Calculated properties

We ran rev-vdW-DF2 on SiH3SiH2 adsorbed on the (0001) face of ruthenium with an existing adlayer of 2.5 acac/nm² (1.59 nm² cell, acac: acetylacetonate) (remark: this method missed its lab check on clean surfaces; an adsorbate has partly split; an adsorbed state may be short-lived; the clean surface's cell may differ in width) and found that its coverage-induced change in adsorption energy from the clean surface (positive if weaker) is 1.06 eV.
We ran r2SCAN+rVV10//rev-vdW-DF2 on adsorbed MoO2Br2 on Mo(110) with preadsorbed B at 23.2 atoms/nm² (1.12 nm² cell) (remark: the same calculation in rev-vdW-DF2 missed its lab check on clean surfaces; it may split as it lands; it binds differently on the clean surface) and found that its coverage-induced change in adsorption energy from the clean surface (positive if weaker) is 5.47 eV.